Compound  Symmetry  Theory  Result
orthorhombic Sc$_3$IrGa$_5$  Amm2  r2SCAN  plasma energy ħω_p 2.56 eV; RMS Fermi velocity 3.69 ×10⁵ m/s; λ × ρ$_0$ 29.7 ×10⁻¹⁶ Ω m²; min. plasma freq. 1.69 eV; largest principal value of ω$_p$ 3.52 eV; ρλ along the most favorable axis 17.5 ×10⁻¹⁶ Ω m²
Rh2CuBi  Fm-3m  r2SCAN  plasma energy ħω_p 4.74 eV; RMS Fermi velocity 4.16 ×10⁵ m/s; λ × ρ$_0$ 11.2 ×10⁻¹⁶ Ω m²; transport spin polarization 7 %
orthorhombic HfZr$_{12}$Bi$_3$  Pmmm  r2SCAN  plasma energy ħω_p 2.44 eV; RMS Fermi velocity 2.09 ×10⁵ m/s; λ × ρ$_0$ 19.0 ×10⁻¹⁶ Ω m²; min. plasma freq. 1.83 eV; largest principal value of ω$_p$ 2.76 eV; ρλ along the most favorable axis 15.2 ×10⁻¹⁶ Ω m²
tetragonal La$_4$CeN$_5$  I4  r2SCAN  plasma energy ħω_p 2.38 eV; RMS Fermi velocity 3.56 ×10⁵ m/s; λ × ρ$_0$ 31.6 ×10⁻¹⁶ Ω m²; min. plasma freq. 2.22 eV; largest principal value of ω$_p$ 2.67 eV; ρλ along the most favorable axis 25.6 ×10⁻¹⁶ Ω m²
orthorhombic BaNi$_2$P$_2$  Fddd  r2SCAN  plasma energy ħω_p 3.33 eV; RMS Fermi velocity 3.68 ×10⁵ m/s; λ × ρ$_0$ 17.6 ×10⁻¹⁶ Ω m²; min. plasma freq. 3.00 eV; largest principal value of ω$_p$ 3.59 eV; ρλ along the most favorable axis 13.2 ×10⁻¹⁶ Ω m²
monoclinic ZrIrZn$_{11}$  C2/m  r2SCAN  plasma energy ħω_p 4.03 eV; RMS Fermi velocity 5.54 ×10⁵ m/s; λ × ρ$_0$ 17.9 ×10⁻¹⁶ Ω m²; min. plasma freq. 3.72 eV; largest principal value of ω$_p$ 4.21 eV; ρλ along the most favorable axis 16.1 ×10⁻¹⁶ Ω m²
monoclinic FeAu$_2$  C2/m  r2SCAN  plasma energy ħω_p 4.50 eV; RMS Fermi velocity 5.11 ×10⁵ m/s; λ × ρ$_0$ 13.5 ×10⁻¹⁶ Ω m²; min. plasma freq. 3.22 eV; largest principal value of ω$_p$ 5.51 eV; ρλ along the most favorable axis 9.16 ×10⁻¹⁶ Ω m²
AlCr4Se8  F-43m  r2SCAN  plasma energy ħω_p 0.80 eV; RMS Fermi velocity 0.81 ×10⁵ m/s; λ × ρ$_0$ 70.1 ×10⁻¹⁶ Ω m²; transport spin polarization 100 %
orthorhombic CuGaAl$_2$  Cmcm  r2SCAN  plasma energy ħω_p 8.18 eV; RMS Fermi velocity 10.8 ×10⁵ m/s; λ × ρ$_0$ 8.52 ×10⁻¹⁶ Ω m²; min. plasma freq. 7.10 eV; largest principal value of ω$_p$ 8.73 eV; ρλ along the most favorable axis 7.73 ×10⁻¹⁶ Ω m²
rhombohedral La$_3$Ni$_7$Al$_2$  R-3m  r2SCAN  plasma energy ħω_p 2.79 eV; RMS Fermi velocity 2.95 ×10⁵ m/s; λ × ρ$_0$ 20.1 ×10⁻¹⁶ Ω m²; min. plasma freq. 2.42 eV; largest principal value of ω$_p$ 3.42 eV; ρλ along the most favorable axis 13.1 ×10⁻¹⁶ Ω m²
Co2Ni4Zn  C2/m  r2SCAN  plasma energy ħω_p 5.71 eV; RMS Fermi velocity 4.07 ×10⁵ m/s; λ × ρ$_0$ 9.00 ×10⁻¹⁶ Ω m²; min. plasma freq. 5.54 eV; largest principal value of ω$_p$ 5.96 eV; ρλ along the most favorable axis 7.83 ×10⁻¹⁶ Ω m²
tetragonal EuRh$_2$P$_2$  I4/mmm  r2SCAN  plasma energy ħω_p 2.79 eV; RMS Fermi velocity 2.38 ×10⁵ m/s; λ × ρ$_0$ 17.2 ×10⁻¹⁶ Ω m²; min. plasma freq. 2.35 eV; largest principal value of ω$_p$ 3.51 eV; ρλ along the most favorable axis 12.2 ×10⁻¹⁶ Ω m²
Mg2In8Al  P4/mmm  r2SCAN  plasma energy ħω_p 7.45 eV; RMS Fermi velocity 11.5 ×10⁵ m/s; λ × ρ$_0$ 10.6 ×10⁻¹⁶ Ω m²; min. plasma freq. 6.95 eV; largest principal value of ω$_p$ 7.69 eV; ρλ along the most favorable axis 10.1 ×10⁻¹⁶ Ω m²
orthorhombic CoZr$_6$N$_4$  Cmcm  r2SCAN  plasma energy ħω_p 3.08 eV; RMS Fermi velocity 3.62 ×10⁵ m/s; λ × ρ$_0$ 20.0 ×10⁻¹⁶ Ω m²; min. plasma freq. 2.00 eV; largest principal value of ω$_p$ 3.53 eV; ρλ along the most favorable axis 15.9 ×10⁻¹⁶ Ω m²
NbPd4Pt2  P1  r2SCAN  plasma energy ħω_p 2.70 eV; RMS Fermi velocity 2.66 ×10⁵ m/s; λ × ρ$_0$ 19.6 ×10⁻¹⁶ Ω m²; min. plasma freq. 2.32 eV; largest principal value of ω$_p$ 3.02 eV; ρλ along the most favorable axis 16.0 ×10⁻¹⁶ Ω m²
monoclinic Au$_8$Zn$_2$Al  C2/m  r2SCAN  plasma energy ħω_p 6.59 eV; RMS Fermi velocity 10.1 ×10⁵ m/s; λ × ρ$_0$ 12.2 ×10⁻¹⁶ Ω m²; min. plasma freq. 5.97 eV; largest principal value of ω$_p$ 7.16 eV; ρλ along the most favorable axis 10.7 ×10⁻¹⁶ Ω m²
hexagonal Ni$_3$Zn$_4$  P6$_3$/m  r2SCAN  plasma energy ħω_p 4.94 eV; RMS Fermi velocity 4.82 ×10⁵ m/s; λ × ρ$_0$ 10.1 ×10⁻¹⁶ Ω m²; min. plasma freq. 4.49 eV; largest principal value of ω$_p$ 5.74 eV; ρλ along the most favorable axis 8.04 ×10⁻¹⁶ Ω m²
monoclinic Ni$_2$Cu$_8$Au  C2/m  r2SCAN  plasma energy ħω_p 5.81 eV; RMS Fermi velocity 5.95 ×10⁵ m/s; λ × ρ$_0$ 9.23 ×10⁻¹⁶ Ω m²; min. plasma freq. 5.70 eV; largest principal value of ω$_p$ 5.97 eV; ρλ along the most favorable axis 9.20 ×10⁻¹⁶ Ω m²
orthorhombic Ba$_2$AuSi  Cmcm  r2SCAN  plasma energy ħω_p 2.99 eV; RMS Fermi velocity 4.44 ×10⁵ m/s; λ × ρ$_0$ 26.1 ×10⁻¹⁶ Ω m²; min. plasma freq. 0.75 eV; largest principal value of ω$_p$ 3.84 eV; ρλ along the most favorable axis 17.4 ×10⁻¹⁶ Ω m²
monoclinic Y$_4$SbTeSe$_2$  P2/m  r²SCAN+rVV10  plasma energy ħω_p 3.69 eV; RMS Fermi velocity 5.95 ×10⁵ m/s; λ × ρ$_0$ 22.8 ×10⁻¹⁶ Ω m²; min. plasma freq. 3.29 eV; largest principal value of ω$_p$ 3.89 eV; ρλ along the most favorable axis 20.7 ×10⁻¹⁶ Ω m²
tetragonal ZrFe$_4$Al$_8$  I4/mmm  r2SCAN  plasma energy ħω_p 3.65 eV; RMS Fermi velocity 4.26 ×10⁵ m/s; λ × ρ$_0$ 17.6 ×10⁻¹⁶ Ω m²; min. plasma freq. 3.15 eV; largest principal value of ω$_p$ 3.88 eV; ρλ along the most favorable axis 15.8 ×10⁻¹⁶ Ω m²
monoclinic La$_2$Fe$_2$Si$_2$N  C2/m  r2SCAN  plasma energy ħω_p 1.70 eV; RMS Fermi velocity 2.30 ×10⁵ m/s; λ × ρ$_0$ 42.2 ×10⁻¹⁶ Ω m²; min. plasma freq. 1.44 eV; largest principal value of ω$_p$ 1.95 eV; ρλ along the most favorable axis 34.4 ×10⁻¹⁶ Ω m²
monoclinic Na$_2$Li$_3$IrO$_6$  C2/m  r2SCAN  plasma energy ħω_p 1.12 eV; RMS Fermi velocity 1.23 ×10⁵ m/s; λ × ρ$_0$ 51.1 ×10⁻¹⁶ Ω m²; min. plasma freq. 0.84 eV; largest principal value of ω$_p$ 1.38 eV; ρλ along the most favorable axis 37.0 ×10⁻¹⁶ Ω m²
hexagonal LiYGa$_4$  P-6m2  r2SCAN  plasma energy ħω_p 1.78 eV; RMS Fermi velocity 5.70 ×10⁵ m/s; λ × ρ$_0$ 94.4 ×10⁻¹⁶ Ω m²; min. plasma freq. 1.64 eV; largest principal value of ω$_p$ 1.84 eV; ρλ along the most favorable axis 86.5 ×10⁻¹⁶ Ω m²
hexagonal ScAg$_3$Al$_2$  P6$_3$/mmc  r2SCAN  plasma energy ħω_p 4.51 eV; RMS Fermi velocity 5.99 ×10⁵ m/s; λ × ρ$_0$ 16.6 ×10⁻¹⁶ Ω m²; min. plasma freq. 4.12 eV; largest principal value of ω$_p$ 5.19 eV; ρλ along the most favorable axis 13.9 ×10⁻¹⁶ Ω m²
orthorhombic NbIrZn  Cmcm  r2SCAN  plasma energy ħω_p 4.31 eV; RMS Fermi velocity 4.90 ×10⁵ m/s; λ × ρ$_0$ 13.7 ×10⁻¹⁶ Ω m²; min. plasma freq. 3.97 eV; largest principal value of ω$_p$ 4.49 eV; ρλ along the most favorable axis 12.0 ×10⁻¹⁶ Ω m²
cubic MgVRhIr  F-43m  r2SCAN  plasma energy ħω_p 2.40 eV; RMS Fermi velocity 1.87 ×10⁵ m/s; λ × ρ$_0$ 18.0 ×10⁻¹⁶ Ω m²; transport spin polarization 99 %
tetragonal Cu$_5$Ga$_2$Al  I4/mmm  r2SCAN  plasma energy ħω_p 7.97 eV; RMS Fermi velocity 12.2 ×10⁵ m/s; λ × ρ$_0$ 9.70 ×10⁻¹⁶ Ω m²; min. plasma freq. 7.84 eV; largest principal value of ω$_p$ 8.03 eV; ρλ along the most favorable axis 9.48 ×10⁻¹⁶ Ω m²
orthorhombic EuHg$_5$  Cmmm  r2SCAN  plasma energy ħω_p 4.48 eV; RMS Fermi velocity 6.42 ×10⁵ m/s; λ × ρ$_0$ 16.7 ×10⁻¹⁶ Ω m²; min. plasma freq. 4.10 eV; largest principal value of ω$_p$ 4.75 eV; ρλ along the most favorable axis 15.3 ×10⁻¹⁶ Ω m²
rhombohedral Ti$_3$NbSe$_8$  R-3m  r²SCAN+rVV10  plasma energy ħω_p 2.74 eV; RMS Fermi velocity 3.80 ×10⁵ m/s; λ × ρ$_0$ 26.4 ×10⁻¹⁶ Ω m²; min. plasma freq. 1.07 eV; largest principal value of ω$_p$ 3.27 eV; ρλ along the most favorable axis 18.8 ×10⁻¹⁶ Ω m²
orthorhombic InGa$_{14}$Al  Amm2  r2SCAN  plasma energy ħω_p 9.99 eV; RMS Fermi velocity 14.2 ×10⁵ m/s; λ × ρ$_0$ 7.31 ×10⁻¹⁶ Ω m²; min. plasma freq. 9.55 eV; largest principal value of ω$_p$ 10.67 eV; ρλ along the most favorable axis 6.52 ×10⁻¹⁶ Ω m²
CoPdZn2  P4/mmm  r2SCAN  plasma energy ħω_p 5.98 eV; RMS Fermi velocity 7.89 ×10⁵ m/s; λ × ρ$_0$ 12.1 ×10⁻¹⁶ Ω m²; min. plasma freq. 5.64 eV; largest principal value of ω$_p$ 6.59 eV; ρλ along the most favorable axis 11.5 ×10⁻¹⁶ Ω m²